orthorhombic magnesium zinc oxide Mg₂ZnO₃ [#71], (001) surface, film thickness 9.1 Å; WC; computed band gap 1.46 eV